First-principles data

With r²SCAN, we obtain for the (0001) face of TlLa2I2 (R-3m) a work function of 4.0 eV.
Calculations on La6Cu7ScO14 (R-3) with r²SCAN yield a magnetic moment of 0.0 μB/atom.
Calculations on NbNOF6 (R3) with HSE yield a computed band gap of 4.6 eV.
With r²SCAN, we obtain for TiTa4B10 (Cmmm) a shear modulus of 230 GPa and a Young's modulus of 552 GPa.
Calculations on InGa3N4 (Cm) with strained cells' stresses (r2SCAN) yield a longitudinal modulus, as AMSET was given it of 300 GPa.
With r²SCAN, we obtain for WC-type HfS (P-6m2) a formation energy of -1.7 eV/atom.
Calculations on BaZnGe3 (I4mm) with r²SCAN yield a shear modulus of 27 GPa and a Young's modulus of 71 GPa.
With r²SCAN, we obtain for the (01-15) surface of TbScSe2 (R-3m) a work function of 3.2 eV.